Formula, Symmetry, System, Method, Result
MgZr2Sn, "P4/mmm, #123", -, DFT (PBEsol), bulk elastic modulus 94 GPa
BeCd2ZnTe4, R3m, +2% biaxial strain in the (0001) plane, DFT (PBEsol), lowest zone-center optical phonon frequency (negative if imaginary) 26.81 cm⁻¹